We ran DFT-r2SCAN on Re2Ag (Cmmm) and found that its theoretical band-gap energy is 0.00 eV.